Within GGA-PBEsol, MoAu₃ intermetallic in P6₃/mmc is found to have a bulk modulus of 198 GPa.
tin lead telluride (Sn₃PbTe₄) in Pm3̄m was studied in PBE0, where its calculated band gap equals 1.1 eV.
magnesium zirconium titanium nitride (Mg₂ZrTiN₄) in P2/m was studied in PET-MAD-S 1.6 (machine-learned potential), where its shear modulus (Hill average) equals 145.6 GPa, its Young's modulus (Hill average) equals 346.6 GPa, its Poisson's ratio (Hill average) equals 0.191, its longitudinal speed of sound in a polycrystal equals 8.973 km/s, its transverse speed of sound in a polycrystal equals 5.548 km/s and its elastic Debye temperature equals 826.8 K.
Within PET-OMAD-S (machine-learned potential), Pd₂AuZn₃ intermetallic in P4/mmm is found to have a bulk modulus of 146 GPa.
In the lab, unstrained SiC (4H, P63mc) shows a refractive index of 2.6. 4H-SiC in P63mc (-1.5% biaxial strain in the (11-20) plane) was studied in HSE06+BSE, where its refractive index at 589 nm with excitons equals 2.683.
Within GGA-PBEsol, CoAgNi4Ga2 in I4/mmm is found to have a volume of 12 Å³ per atom.
Within BEEF-vdW, N₂H₈AtCl in F4̄3m (at 6 gigapascals) is found to have a volume of 10 Å³ per atom.
Ir₈PdPt intermetallic in P4/m was studied in HSE (remark: without LO-TO splitting), where its highest zone-center phonon equals 214 cm⁻¹.
Within r²SCAN, Ba5Sb2OTe in P4/mmm is found to have a formation energy of -1.8 eV per atom.
cesium potassium palladium hydride (CsKPdH₂) in R3m was studied in r²SCAN, where its calculated band gap equals 2.1 eV.
Nb₂In intermetallic in I4/mmm was studied in WC, where its volume equals 19 Å³ per atom.
In the lab, Sn0.8Ge0.2Te (alloy, NaCl type, Fm-3m) shows a Debye temperature of 130 K (powder, effective value for Sn atoms, cubic phase, p-type, Mössbauer recoilless fraction). Sn₄GeTe₅ in R3̄m was studied in r²SCAN, where its elastic constant C44 equals 50.11 GPa, its Poisson's ratio (Hill average) equals 0.208, its longitudinal speed of sound in a polycrystal equals 3.760 km/s, its transverse speed of sound in a polycrystal equals 2.283 km/s and its elastic Debye temperature equals 238.7 K.
Within GGA-PBEsol, CaAlSbO in P63mc is found to have a lowest optical phonon at the zone centre (negative if imaginary) of 55.95 cm⁻¹.
silver mercury tin selenide (Ag₂HgSnSe₄) in I4̄2m was studied in SevenNet-l3i5 (machine-learned potential), where its bulk modulus equals 42 GPa.
Mg₄Nb₂PdAu₅ intermetallic in I4/mmm was studied in GGA-PBEsol, where its longitudinal speed of sound in a polycrystal equals 4.064 km/s, its transverse speed of sound in a polycrystal equals 2.067 km/s and its elastic Debye temperature equals 269.1 K.
InGa2Al2N5 in R3m was studied in r²SCAN, where its volume equals 12 Å³ per atom.
Within r²SCAN, magnesium cadmium zinc sulfide (Mg₂CdZnS₄) in Amm2 (remark: without LO-TO splitting) is found to have a highest zone-center phonon of 362 cm⁻¹.
Sc2HfIn3 in P4/mmm was studied in WC, where its formation energy equals -0.4 eV per atom.
half-Heusler ZrPdGe in F-43m was studied in GGA-PBEsol, where its electron effective mass equals 0.68 electron masses.
Within GGA-PBEsol, GdTeSe₂O in P4/nmm (fixed LaTeSe₂O cell) is found to have a density of states within about 0.2 eV of the Fermi level of 0.158 states/eV per atom, a spin polarisation near the Fermi level of -1.79 % and a largest spin moment on one atom of 6.794 μB.
Within GGA-PBEsol, NbRuMo intermetallic in P3m1 is found to have a density of states within about 0.2 eV of the Fermi level of 1.230 states/eV per atom, a mean Fermi velocity of 3.797 10⁵ m/s, a shear modulus (Hill average) of 97.93 GPa, a Young's modulus (Hill average) of 260.7 GPa, an elastic constant C11 of 395.3 GPa and an elastic constant C12 of 229.0 GPa.
Mo₃Al₅ intermetallic in Fmm2 was studied in HSE, where its volume equals 15 Å³ per atom.
Cs2Y2MgZnSe6 in Amm2 was studied in optB88-vdW, where its calculated band gap equals 2.4 eV.
calcium zinc bromide (CaZnBr₂) in R3̄m was studied in HSE, where its calculated smallest direct gap equals 3.339 eV.
Within LC-ωPBE, ZrTi2Ni3Si3 in P3m1 (-1.5% biaxial strain in the (0001) plane) is found to have a calculated smallest direct gap of 5.716 eV.
In₃Al₂N₂P₃ in R3m was studied in PET-OMAD-S (machine-learned potential), where its volume equals 19 Å³ per atom.
Ca₂N₂Cl in C2/c was studied in r²SCAN, where its lowest optical phonon at the zone centre (negative if imaginary) equals 117.4 cm⁻¹.
indium gallium aluminum phosphide (In₂GaAlP₄) in Pm (under uniaxial strain of -1% in the [010] direction) was studied in GGA-PBEsol, where its volume equals 23 Å³ per atom.
Measurements on unstrained MgO (Fm-3m) find a band gap of 7.7 eV (approximate). Within HLE17, MgO in Fm-3m (+1% uniaxial strain along [111]) is found to have a calculated band gap of 5.5 eV.
Within PET-OMat-S+D3(BJ) (machine-learned potential), AlSCl in R3m is found to have a volume of 23 Å³ per atom.
Within HSE12s, InAl₃PAs₃ in Pmm2 (at 4 gigapascals) is found to have a calculated smallest direct gap of 1.917 eV.
Li₂ClI in I4̄2d (ε_biax = +1.5% in the (001) plane) was studied in r²SCAN, where its static dielectric constant equals 5.